| Formula | Symmetry | Method | Refractive index at 19° from [001] at a wavelength of 589 nm | Index of refraction at 24° to the b-axis for a wavelength of 589 nm | n (λ = 589 nm, E at 16° to a) |
|---|---|---|---|---|---|
| Mg7NiSi4O16 | No. 2 | r²SCAN+U shifted to the HSE06 gap | 1.65 | 1.66 | 1.68 |